First-principles data

Task: estimate the r2SCAN molecular dynamics result for a struck Al lattice atom in aluminum antimonide (F-43m) (bonded to 4 Sb, 144-atom cell at 0 K, kicked along [-1 1 0.2], 43° from pointing at a bonded neighbour, on a line that passes 0.6 Å from the Al atom 4.3 Å ahead) (remark: not checked against measurements).
Answer: threshold displacement energy (for any lasting damage) 9.52 eV and threshold displacement energy (for a Frenkel pair, not necessarily of the struck atom) 9.52 eV

Q: What does r2SCAN molecular dynamics give for one impact of a neutral 50 eV Ar atom on bare α-quartz SiO2(0001), closed by siloxane bridges (incident along the normal, on a line that passes 1.66 Å from O at the top and 1.59 Å from O 0.2 Å below the top, slab at 0 K) (remark: the total energy wasn't well conserved; one trajectory, not a mean)?
A: The kinetic energy of the atoms that stay (at the run's end, after 555 fs) is 5.43 eV, the gain in potential energy (at the run's end, after 555 fs) is 6.98 eV and the energy carried off by the damping that stands for the surrounding solid (at the run's end, after 555 fs) is 38.68 eV.